DFT results

With r2SCAN+rVV10, we obtain for a single Al adatom at a close-packed step of Mo(110) (remark: the slab's magnetism may be an artefact) a d_NN(Mo) at the step foot of 2.60 Å, a Bader charge at the foot of the step of 0.51 e and an absolute value of the Hirshfeld magnetic moment at the step's foot of 0.00 Bohr magnetons.